[r2SCAN with HSE06 band edges] rutile tin dioxide in P4_2/mnm, Ta_{i} defect (remark: a lower state may be missing; spin-orbit coupling matters here, and is left out; less sure for a partly filled d or f shell; an unsure finite-size correction; the host's gap may be too narrow): E(+5/+3) - E_VBM = 2.16 eV, E_CBM - E(+5/+3) = 0.69 eV
[r2SCAN+rVV10] Mg_Mo defect in a free-standing 2H-MoS2 monolayer (remark: such values missed their lab check): E(+1/0) - E_VBM = -0.03 eV, E_CBM - E(+1/0) = 1.80 eV, CTL (+1/0) w.r.t. vacuum = -6.19 eV, E(0/-1) - E_VBM = 0.93 eV, E_CBM - E(0/-1) = 0.84 eV, CTL (0/-1) w.r.t. vacuum = -5.23 eV
[DD-RSH-CAM] α-alumina in R-3c, Cu_{Al} defect (remark: less sure for a partly filled d or f shell; the carriers may be the host's own; a charge may not be stable; the host's gap may be too wide; this method missed its lab check): E(+2/+1) - E_VBM = 1.05 eV, E_CBM - E(+2/+1) = 8.93 eV
[rev-vdW-DF2] S monovacancy in free-standing puckered SnS monolayer (remark: an unsure charge correction; its spin or shape changed in this method; such values missed their lab check): E(+2/+1) - E_VBM = 0.22 eV, E_CBM - E(+2/+1) = 1.29 eV, CTL (+2/+1) w.r.t. vacuum = -4.58 eV
[DD-r2SCAN] 4H-silicon carbide, O_{C} defect, ground-state structure at each charge state q (remark: its two charges lie on unlike sites or axes; not checked against measurements): E(+1/0) - E_VBM = 2.51 eV, pressure coefficient of ε(+1/0) − E_V = 8 meV/GPa, pressure coefficient of the (+1/0) transition level relative to the conduction band, as depth below the CBM = -5 meV/GPa
[dielectric-dependent range-separated hybrid r2SCAN] an adatom of H on free-standing monolayer 2H-WS2 (remark: the same atoms are lower as another defect; such values missed their lab check): E(+1/0) - E_VBM = 1.52 eV, E_CBM - E(+1/0) = 1.41 eV, CTL (+1/0) w.r.t. vacuum = -4.91 eV
[hybrid DFT (HSE06)] monoclinic hafnium oxide, W_{Hf} defect, total magnetization (μB): 1 for q = +1, 2 for q = 0: E(+1/0) - E_VBM = 3.48 eV, E_CBM - E(+1/0) = 2.24 eV
[DD-RSH-CAM] ordered Hf0.5Zr0.5O2 in P2_1, Ge_{Zr} defect, atomically ordered alloy: E(0/-2) - E_VBM = 4.63 eV, E_CBM - E(0/-2) = 2.11 eV
[DD-r2SCAN] InGaZnO4 in P2/m, Li on Zn's site next to Zn on Ga's site, with its cations ordered, in its lowest form at each charge (remark: its two charges lie on unlike sites or axes; not checked against measurements): E(+1/0) - E_VBM = 1.02 eV, pressure coefficient of ε(+1/0) − E_V = -10 meV/GPa, pressure coefficient of the (+1/0) transition level relative to the conduction band, as depth below the CBM = 33 meV/GPa
[DFT (r2SCAN)] interstitial Ir in a-SiN:H with 20 at.% H, average of the lowest-energy sites of the cells (remark: not checked against measurements; the glass is a bond-switching model): E(+1/-1) - E_VBM = 1.64 eV
[r2SCAN+rVV10 on r2SCAN geometries] extra Ru atom in hydrogenated amorphous silicon carbide (SiC:H) with 42% H, average of the lowest-energy sites of the cells (remark: not checked against measurements; the glass is a bond-switching model; inside a band): E(+2/+1) - E_VBM = -0.12 eV
[DD-RSH-CAM] CdI2-type hafnium disulfide, H_{i} defect (remark: this method missed its lab check): E(+1/-1) - E_VBM = 1.75 eV, E_CBM - E(+1/-1) = 0.30 eV